Relaxed structures from a DFT study of the reaction (CH3)2NNH2* → CH3N(CH2)NH2* + H* on Rh(111) precovered with 9.9 CO per nm²

They can include metastable forms and reference structures, such as a clean host or a free molecule. Learned potentials proposed many of the starting structures, and made any amorphous part.

A slab (C10O10Rh64), relaxed in rev-vdW-DF2 with the first 32 atoms held:
84
Lattice="10.7803 0 0 -5.3901 9.336 0 0 0 25" pbc="T T F"
Rh 0 1.556 6
Rh 2.695 1.556 6
Rh 5.39 1.556 6
Rh 8.085 1.556 6
Rh -1.347 3.89 6
Rh 1.347 3.89 6
Rh 4.043 3.89 6
Rh 6.738 3.89 6
Rh -2.695 6.224 6
Rh 0 6.224 6
Rh 2.695 6.224 6
Rh 5.39 6.224 6
Rh -4.043 8.558 6
Rh -1.348 8.558 6
Rh 1.348 8.558 6
Rh 4.043 8.558 6
Rh 1.347 0.778 8.2
Rh 4.043 0.778 8.2
Rh 6.738 0.778 8.2
Rh 9.433 0.778 8.2
Rh 0 3.112 8.2
Rh 2.695 3.112 8.2
Rh 5.39 3.112 8.2
Rh 8.085 3.112 8.2
Rh -1.347 5.446 8.2
Rh 1.347 5.446 8.2
Rh 4.043 5.446 8.2
Rh 6.738 5.446 8.2
Rh -2.695 7.78 8.2
Rh 0 7.78 8.2
Rh 2.695 7.78 8.2
Rh 5.39 7.78 8.2
Rh 1.345 2.339 10.338
Rh 10.773 0.001 10.357
Rh 4.046 2.337 10.359
Rh 6.737 2.325 10.376
Rh 9.419 2.335 10.374
Rh -0.009 4.673 10.366
Rh 2.685 4.688 10.358
Rh 5.395 4.674 10.362
Rh 8.078 4.675 10.382
Rh -4.045 7.007 10.387
Rh -1.339 7.003 10.386
Rh 1.343 7.016 10.39
Rh 4.033 7.006 10.361
Rh -2.692 9.329 10.362
Rh 0.005 9.334 10.377
Rh 2.691 9.33 10.372
Rh 2.657 1.613 12.505
Rh 1.357 3.858 12.51
Rh 0.045 1.564 12.583
Rh 8.103 1.576 12.628
Rh 4.005 3.871 12.595
Rh 6.727 3.913 12.628
Rh -1.371 8.581 12.643
Rh 4.052 8.571 12.582
Rh 5.341 1.586 12.684
Rh -1.339 3.882 12.714
Rh 0.008 6.171 12.679
Rh 2.703 6.204 12.688
Rh 5.354 6.229 12.674
Rh -2.748 6.284 12.674
Rh -4.043 8.614 12.727
Rh 1.328 8.572 12.717
C 8.226 0.038 14.041
C 5.238 0.092 14.111
C 6.754 5.388 14.086
C 1.318 6.859 14.114
C -2.605 7.856 14.13
C 0.655 0.516 14.18
C 8.369 2.847 14.157
C 4.807 2.898 14.155
C -0.78 5.089 14.222
C 4.062 6.261 14.21
O 2.943 9.315 15.212
O 5.252 0.079 15.284
O 0.621 0.603 15.345
O 8.246 2.86 15.319
O 4.796 2.99 15.321
O 6.767 5.341 15.259
O 1.319 6.9 15.286
O -2.592 7.829 15.303
O -0.812 5.123 15.386
O 4.073 6.297 15.374
